Simulation summary

Task: estimate the r²SCAN+rVV10 result for monoclinic ordered Y3SnTe0.5Se1.5 [C2/m].
Answer: Sn-site Vzz 0.25 ×10²¹ V/m², ηQ(Sn) 0.20, Te-site Vzz 4.47 ×10²¹ V/m² and ηQ(Te) 0.79